{"formula": "vanadium tin platinum sulfide (VSn2PtS8)", "sg": "P-3m1", "case": "spins ferromagnetic", "xc": "DFT-LDA", "magnetic moment per atom [Bohr magnetons per atom]": 0.08}
{"formula": "iron silver fluoride (FeAg3F7)", "sg": "Cmmm", "case": "+3.6% shear strain between [100] and [001]", "xc": "WC", "magnetic moment per atom [Bohr magnetons per atom]": 0.36}
{"formula": "Ru2Al2Co", "sg": "R3m", "xc": "r2SCAN meta-GGA", "magnetic moment per atom [Bohr magnetons per atom]": 0.34}
{"formula": "SbRuO3", "sg": "Pm-3m", "xc": "r2SCAN+SOC", "remark": "doubtful", "magnetic moment per atom [Bohr magnetons per atom]": 0.23}